Formula  Space group  System  Functional  Vacuum work function [eV]
GaRhTh (11-21) surface  P-62m  top layer Ga, then Rh  DFT (r2SCAN)  3.8
Co2B (001) surface  Pnma  top layer Co, then B  DFT (r2SCAN)  4.7
AgPd5P (001) surface  P4/mmm  top layer PdAg, then 2 Pd  DFT (r2SCAN)  4.6
Y4Ni6Al23  C2/m  (010) surface, ending in Y4Ni6Al23 over Y4Ni6Al23  DFT (r2SCAN)  4.3
anti-Th3P4-type Bi3Tb4 (100) surface  -  top layer Bi, then 2 Tb  r2SCAN+rVV10  3.7
Nd5Ga3  I4/mcm  (001) surface, ending in Ga over 2 Nd  DFT (r2SCAN)  4.0
Fe2HoGe2 (001) surface  I4/mmm  top layer Ho, then Ge  DFT (r2SCAN)  2.6
ordered W0.25Mo0.75 (10-11) surface  R-3m  top layer 2 Mo, then WMo  DFT (r2SCAN)  4.1
Fe4CaRbAs4 (101) surface  P4/mmm  top layer As, then As and Fe  DFT (r2SCAN)  4.4
Sr3TiRuO7  I4mm  (101) surface, ending in O over Sr, O and TiO  DFT (r2SCAN)  3.7
In6PdRhBa2 (011) surface  Immm  top layer a half layer of Pd, then Ba  DFT (r2SCAN)  3.3
NiGe (0001) surface  P63/mmc  top layer Ge, then Ni  DFT (r2SCAN)  3.9